When the (001) surface of LaCrS3 in Pnma (6.5 Å film) is calculated with r²SCAN, the ionization energy is 4.96 eV. We ran r²SCAN on a film with its surfaces parallel to the (100) planes of Sc5HfN4 (scandium hafnium nitride) (thickness ≈ 13 Å, indices referred to the ordered cell, Al substituted for the outermost Sc) and found that its calculated VBM–CBM gap is 0.00 eV. When a neutral V_Si center in Han purple (BaCuSi2O6) in I4/mmm (40-atom supercell, referenced to the pure elements) is calculated with GGA-PBEsol, the E_f is 11.10 eV. We ran rVV10 on rhombohedral Sn3Se4 (tin selenide) in R-3m and found that its E_form is -0.39 eV per atom. We ran GGA-PBEsol on an In_Cd center in triclinic Pb2CdSn3S6 (lead cadmium tin sulfide) in P-1 (sublattice concentration 1/4) and found that its calculated energy separation between the highest filled and lowest empty states is 0.000 eV. When the monoclinic Al5NAs4(010) surface in Cm (film thickness 7.7 Å) is calculated with HISS, the E_vac − E_CBM is 3.81 eV. When the (11-20) surface of hexagonal WRuB4 (tungsten ruthenium boride) in P-6m2 (film thickness 4.4 Å) is calculated with GGA-PBEsol, the work function φ is 4.88 eV. We ran GGA-PBEsol on a neutral N vacancy in MnWN2 in P63/mmc (32-atom cell) and found that its average outward displacement of the defect's nearest neighbors is 0.001 Å and its largest atomic shift in the host crystal is 0.054 Å. We ran r²SCAN on Sr2PtZn3Ge4 in P-4m2 and found that its near-Fermi-level density of states (DOS, window half-width ≈ 0.4 eV) is 0.336 states/eV per atom. When the orthorhombic Ta-Nb compound Ta11Nb(010) surface in Cmmm (film thickness 7.0 Å) is calculated with r²SCAN+SOC, the calculated VBM–CBM gap is 0.00 eV. We ran HSE on elpasolite Cs2NaCeCl6 and found that its calculated energy separation between the highest filled and lowest empty states is 4.807 eV and its largest on-site spin moment is 0.975 μB. We ran GGA-PBEsol on the tetragonal Ta-Nb-Mo-Mn compound TaNbMoMn(110) surface in P4mm (film thickness 6.6 Å) and found that its near-Fermi-level density of states (DOS, window half-width ≈ 0.2 eV) is 1.092 states/eV per atom and its largest on-site spin moment is 1.879 μB. When tetragonal NaCd7O8 (sodium cadmium oxide) in P4/mmm (widely separated impurity pair) is calculated with r²SCAN, the closest separation of the Na atom pair is 4.685 Å. We ran HSE on the orthorhombic MgZn2Se2Te(100) surface in Imm2 (film thickness 4.1 Å) and found that its calculated minimum direct band gap is 3.579 eV. When the (0001) surface of Mg6In8Ga in R-3 (12.2 Å film) is calculated with r²SCAN (remark: doubtful), the near-Fermi-level density of states (DOS, window half-width ≈ 0.2 eV) is 0.337 states/eV per atom. When an ultrathin sheet of monoclinic MgPb2I6 (magnesium lead iodide) in C2/m (thickness 1 layer) is calculated with HISS+SOC, the ionization energy is 6.74 eV. We ran LDA on the (100) surface of Pd4AuIn in C2/m (4.2 Å film) (remark: doubtful: it includes the strain energy of another functional's geometry) and found that its surface energy per unit area is 1.98 J m-2. We ran HSEsol on the (11-20) surface of KPrTe2 in R-3m (4.6 Å film) (remark: doubtful: this k-mesh is coarse for a metal) and found that its ionization energy is 5.47 eV. We ran r²SCAN on NiAs-type SnCu in P63/mmc and found that its a is 4.138 Å and its unit-cell parameter c is 5.016 Å. When it is measured, a = 4.19, c = 5.086 Å (NiAs type). When rhombohedral RbScTe2 (rubidium scandium telluride) in R-3m is calculated with GGA-PBEsol, the elastic modulus C13 is 20.64 GPa, the elastic modulus C33 is 59.38 GPa, the elastic modulus C44 is 21.74 GPa, the ν_VRH is 0.254, the longitudinal wave speed c_L in a polycrystal is 3.458 km/s and the transverse acoustic velocity v_T in polycrystalline form is 1.987 km/s. When Ir5Al6 in C2/m is calculated with r²SCAN, the a is 7.216 Å, the unit-cell parameter b is 12.68 Å and the unit-cell parameter c is 4.232 Å. When monoclinic ordered AgIn0.5Ga0.5SeTe in C2 is calculated with HSE, the calculated width of the largest electronic gap close to E_F is 1.166 eV and the calculated energy separation between the highest filled and lowest empty states is 1.166 eV. We ran HSE on a Bi_Si center in tetragonal WSi (tungsten silicide) in P4/nmm (sublattice concentration 1/16) and found that its near-Fermi-level density of states (DOS, window half-width ≈ 0.4 eV) is 0.237 states/eV per atom. When the tetragonal ordered GaP0.5Sb0.5(110) surface in I-42d (film thickness 16.3 Å) is calculated with r²SCAN, the ionization energy is 5.09 eV. When a neutral Al_Lu center in rhombohedral Lu3AlO6 (lutetium aluminum oxide) in R-3 (40-site supercell) is calculated with r²SCAN, the average outward displacement of the defect's nearest neighbors is -0.178 Å and the largest atomic shift in the host crystal is 0.254 Å. When the (001) surface of Ra2ZrO4 in I4/mmm (13.8 Å film) is calculated with r²SCAN, the surface energy per unit area is 0.46 J m-2. When S substituting for N (site 1 of 4) in InAl2N2As in Cm (1 in 12) is calculated with optB88-vdW (remark: doubtful: it includes the strain energy of another functional's geometry), the ΔE_sub is -0.12 eV. We ran GGA-PBEsol on CaNi4B in P6/mmm and found that its near-Fermi-level density of states (DOS, window half-width ≈ 0.4 eV) is 0.921 states/eV per atom. We ran r²SCAN on the hexagonal Sc3Cu3SiGe2(10-10) surface in P-62m (film thickness 16.7 Å) and found that its work function φ is 3.14 eV. When the (001) surface of Cr2Rh3 in I4/mmm (9.1 Å film) is calculated with HSE, the work function φ is 4.36 eV. When Cs4CdFeF8 in Cmmm is calculated with SCAN (remark: doubtful: it includes the strain energy of another functional's geometry), the E_form is -2.76 eV per atom. When ScAuIn5 in P4/mmm is calculated with r²SCAN, the near-Fermi-level density of states (DOS, window half-width ≈ 0.4 eV) is 0.418 states/eV per atom.